First-principles data

At the vdW-DF2 level, Sn(NMe2)4 adsorbed on bare W(110) (coverage 0.88 per nm², intact) (remark: at best metastable, as a reacted form is lower in r2SCAN+rVV10) shows a shortest bond from adsorbate N to surface W of 2.31 Å.